DFT results

* Sn-doped Au Σ5 (310)[001] symmetric tilt grain boundary (fcc), substituting for Au 1.3 Å from the boundary plane, one solute atom per 0.54 nm²: r²SCAN (remark: this method missed its lab check) segregation energy from a substitutional site in bulk Au (negative if bound) -0.59 eV